Calculated properties

MnCoRu2O6 (space group R3), 1 + 1 superlattice by WC (remark: not the ground state) → E$_{form}$ -1.17 eV per atom
Ta$_2$NbC$_3$ (space group P$\bar{6}$2m) by PET-OMat-S (machine-learned potential) → Hill shear modulus 112.2 GPa, aggregate Young's modulus Y (VRH) 295.9 GPa, C$_{11}$ 447.5 GPa, C$_{12}$ 179.8 GPa, C$_{13}$ 145.5 GPa, C$_{33}$ 626.3 GPa
TiMoSi$_2$ (space group P$\bar{6}$m2) by r²SCAN → atomic volume 14.9 Å^3/atom
HgZnSiSe2S2 (space group C2), 1 + 1 superlattice by PBE+D3(BJ)+U → calculated band gap E$_g$ 1.13 eV
CrPCl, isolated sheet by r²SCAN+rVV10 (remark: doubtful) → VBM depth below vacuum 6.81 eV
cadmium dibromide, isolated sheet, two layers, parallel, Br over Cd by HSEsol → calculated band gap E$_g$ 4.21 eV
CdSc$_2$Se$_4$, isolated sheet, two layers, parallel, Se over Sc by PBE+D3(BJ) → binding energy per unit area between the two layers 0.317 J m-2
Sn$_4$SSe$_2$Te (space group Pmmm) by r²SCAN → calculated band gap E$_g$ 0.00 eV
AuPbO$_2$ (space group P6$_3$/mmc) by SevenNet-0 (machine-learned potential) → E$_{form}$ -0.63 eV per atom
Mg$_4$SSe$_2$Te (space group I$\bar{4}$2m) by MACE-MPA-0 (machine-learned potential) → Hill shear modulus 17.30 GPa, aggregate Young's modulus Y (VRH) 46.21 GPa, C$_{11}$ 60.51 GPa, C$_{12}$ 40.10 GPa, C$_{13}$ 40.14 GPa, C$_{33}$ 59.63 GPa
ordered AlSe$_{0.5}$S$_{0.5}$, isolated sheet, two layers, turned 180°, Se over S by BLYP+D3 (remark: doubtful) → VBM depth below vacuum 5.48 eV
YNiCo (space group Imma) by PBEsol → electronic DOS in a window of about ±0.4 eV centered on the Fermi energy 0.969 states/eV per atom, degree of spin polarisation around E$_F$ -33.65 %, highest spin moment of any atom 0.879 μ_B
ScBiSe$_2$Te, isolated sheet, two layers, parallel, Te over Sc by PBE+D3(BJ) (remark: doubtful) → electron affinity 5.96 eV
BaPBr (space group Cc) by r²SCAN (remark: doubtful) → m$_e$* 0.27 m₀
TaMoSe4 (space group P-6m2) by SCAN → electronic DOS in a window of about ±0.4 eV centered on the Fermi energy 0.339 states/eV per atom
aluminium monoxycarbide (space group R3m) by MACE-MPA-0 (machine-learned potential) → bulk elastic modulus 150 GPa
molybdenum(IV) telluride, isolated sheet, two layers, parallel, Te over Te by rev-vdW-DF2 → binding energy per unit area between the two layers 0.207 J m-2
Pt$_2$S$_2$SeTe (space group Pm) by PBEsol → atomic volume 19.3 Å^3/atom
carbon, isolated sheet, two layers, parallel, C over a hollow by rVV10 → calculated band gap E$_g$ 0.00 eV
palladous chloride (space group R$\bar{3}$m) by rev-vdW-DF2 → density 4.724 g/cm³, mean nearest-neighbour distance 2.521 angstrom, lattice parameter a 3.660 angstrom, c-axis lattice parameter 16.12 angstrom, average nearest-neighbor distance around Cl (CN = 3) 2.521 angstrom [lab value: PdCl2 (phase not stated): density 4 g/cm³ (291 K)]
WS2, sheet, two layers, turned 180°, S over S by LDA → binding energy per unit area between the two layers 0.082 J m-2
PdNiGe$_2$ (space group Pmc2$_1$) by PBEsol (remark: doubtful: it includes the strain energy of another functional's geometry) → E$_{form}$ -0.42 eV per atom
matlockite-type BaFI (space group P4/nmm) by PBE0 → calculated band gap E$_g$ 5.46 eV
LaScAg$_2$O$_4$ (space group P2/c), 2 + 2 superlattice by r²SCAN → atomic volume 16.5 Å^3/atom
FeRuCo3Ni3 (space group Pmm2), 2 + 2 superlattice by PBE → E$_{form}$ 0.05 eV per atom
Co2Ni2CuPd (space group P3m1), 2 + 2 superlattice by PBE → electronic DOS in a window of about ±0.4 eV centered on the Fermi energy 1.175 states/eV per atom, degree of spin polarisation around E$_F$ -67.73 %, highest spin moment of any atom 1.840 μ_B
TiSeS (space group P$\bar{3}$m1), 2 + 2 superlattice by r²SCAN+D3(BJ) → density 4.323 g/cm³, mean nearest-neighbour distance 2.482 angstrom, lattice parameter a 3.464 angstrom, c-axis lattice parameter 11.75 angstrom, average nearest-neighbor distance around Se (CN = 3) 2.531 angstrom, average nearest-neighbor distance around S (CN = 3) 2.432 angstrom
Pt2STe, sheet by RPBE → electronic DOS in a window of about ±0.2 eV centered on the Fermi energy 0.570 states/eV per atom
BiSbSe$_2$Te, isolated sheet by revPBE+D3(BJ) → VBM depth below vacuum 5.43 eV
potassium aluminium tetrafluoride (space group I$\bar{4}$m2) by r²SCAN → E$_{form}$ -3.53 eV per atom
ordered In$_{0.5}$Al$_{0.5}$P (space group P$\bar{4}$m2) by GFN1-xTB (tight binding) → atomic volume 23.8 Å^3/atom
hexagonal zinc telluride (space group P6$_3$mc) by PBE → lattice parameter a 4.360 angstrom, c-axis lattice parameter 7.175 angstrom, density 5.426 g/cm³, mean nearest-neighbour distance 2.675 angstrom, average nearest-neighbor distance around Zn (CN = 4) 2.677 angstrom [lab value: a = 4.31, c = 7.09 Å (hexagonal high-temperature form, high-temperature form, above 430 C); ZnTe (sphalerite, F-43m): density 5645 kg/m³]